First-principles data

crystal	case	method	remark	molecular adsorption energy (negative if bound) [eV]
methylated a-SiO₂ slab modeling SiOCH, bearing 2.8 Si-CH₃ groups and 1.4 OH groups per nm²	H2O adsorbed on a full inhibitor layer of butylphosphonic acid (bound by BuPO3H2 + OH* → PC4H10O3* + H2O; 0.7 per nm²), simulation cell cross-section 1.45 nm²	rev-vdW-DF2//r2SCAN+rVV10	r2SCAN+rVV10 missed its lab check on layers' densities and losses; one patch of a glass that a learned potential made; the slab may have a lower form	-0.54